Within r2SCAN meta-GGA, Ru substituting for Hf (RuHf) in monoclinic HfO2 (most stable geometry for each charge state) (remark: not checked against measurements) is found to have a relaxation volume at charge +1, Fermi level at the top of the valence band of -2.6 Å^3 and a relaxation volume ΔV_rel of the +1 charge state, Fermi energy at the conduction band edge of -1.8 Å^3.
Within HSE06-D3(BJ)//r²SCAN+rVV10, the reaction Ti* + 4 F* + 4 SiCl4(g) → Ti vacancy + TiCl4(g) + 4 SiFCl3(g) at a top Ti atom (originally bonded to 4 O and 2 F) on fluorinated anatase TiO2(101) at 10.3 F/nm² (A = 1.16 nm² per surface cell) (remark: r2SCAN+rVV10 missed its lab check on which materials etch) is found to have an energy change of the overall reaction per etched atom of 2.55 eV.